DFT results

Task: estimate the HSE06 result for Br on Se's site in free-standing monolayer 2H-MoSe2 (remark: a charge is only barely stable).
Answer: thermodynamically stable charge state with the Fermi level at mid-gap 1 e, largest stable q (signed) 1 e and lowest accessible stable charge state q -1 e